Calculated properties

Formula & Case & Method & Shortest adsorbate–surface N–Ru distance [Å] \\
\hline
HNMe2 adsorbed on Ru(0001), with a quarter layer of O in hcp hollows (2×2) & undissociated, 0.99 molecules/nm² & rev-vdW-DF2 & 2.30 \\